Crystal  Space group  Functional  Absorption cross section per unit volume of a small sphere in water from 400 to 700 nm [μm²/μm³]  Absorption cross section per unit volume of a small sphere in water from 700 to 1350 nm [μm²/μm³]
hexagonal Au1 C2 In1 Zr4  P-6m2, hexagonal  r2SCAN  15  6.5
PdRhTe  Pnma  r2SCAN  19  5.6
monoclinic Ag2 Al1 Mg2  C2/c, monoclinic  r2SCAN  9.1  4.6
tetragonal Mo1 W3  P4/mmm, tetragonal  r2SCAN  10  5.2
trigonal Mg2 P2 Y1  P-3m1, trigonal  r2SCAN  7.3  19
tetragonal Al1 Au5 Sr2  I4mm, tetragonal  r2SCAN  21  5.6
tetragonal Ga1 In2 Zn1  P4/mmm, tetragonal  r2SCAN  2.6  0.72
orthorhombic Ge1 Zn1 Zr1  Pnma, orthorhombic  r2SCAN  12  4.7
orthorhombic Ir1 Rh5 Ti2  Amm2, orthorhombic  r2SCAN  5.7  3.2
tetragonal Ga4 Ir1 Rh3  P4/mmm, tetragonal  r2SCAN  15  7.4
hexagonal Au1 Ba2 Ge3  P-6m2, hexagonal  r2SCAN  20  6.3
monoclinic Ag4 Al2 Sr3  C2/m, monoclinic  r2SCAN  30  5.5